Simulation summary

Li<sub>4</sub>MnNb<sub>2</sub>WO<sub>12</sub> (space group P1, No. 1)
functional: r2SCAN+U
calculated band gap including spin-orbit coupling: 2.13 eV

AgSb<sub>4</sub> (space group P2<sub>1</sub>/c, No. 14)
functional: r2SCAN+rVV10
absorption cross section per unit volume of a small sphere in water from 400 to 700 nm: 11 μm²/μm³
absorption cross section per unit volume of a small sphere in water from 700 to 1350 nm: 5.0 μm²/μm³

Ti4Fe8GeSi3 (space group R-3m)
functional: HSE06
calculated band gap including spin-orbit coupling: 1.88 eV

Bi4Mn6O19 (space group I23)
functional: r2SCAN+U
main component V<sub>zz</sub> of the EFG tensor at Bi: 5.68 ×10²¹ V/m²
quadrupole asymmetry parameter for bismuth: 0.00
magnitude of e²qQ/h at the Bi site: 58.0 MHz
highest-frequency Bi NQR line: 9.66 MHz
main component V<sub>zz</sub> of the EFG tensor at Mn: 1.40 ×10²¹ V/m²
quadrupole asymmetry parameter for manganese: 0.40

AcPdRuO<sub>6</sub> (space group P-31c, No. 163)
functional: r²SCAN
Pd 4d PDOS per atom integrated over occupied states: 7.8
DOS-weighted average of E − E<sub>VBM</sub> over occupied Pd 4d states: -3.93 eV
Ac 6d PDOS per atom integrated over occupied states: 0.9
DOS-weighted average of E − E<sub>VBM</sub> over occupied Ac 6d states: -3.55 eV
Ac 5f PDOS per atom integrated over occupied states: 0.4
DOS-weighted average of E − E<sub>VBM</sub> over occupied Ac 5f states: -2.90 eV

Pd3AgAu2 (space group Cmmm)
functional: r²SCAN
Re ε<sub>r</sub> at 633 nm wavelength: -6.7
imaginary part of the relative permittivity at 633 nm: 15

orthorhombic SrRbCl3 (space group Pnma)
functional: r2SCAN+rVV10
hole effective mass along the b axis: 8.9 m_e
hole effective mass along the c axis: 20 m_e
effective hole mass parallel to a: 20 m_e

YCoGa<sub>3</sub> (space group Pnma, No. 62)
functional: r²SCAN
E<sub>f</sub>: -0.51 eV/atom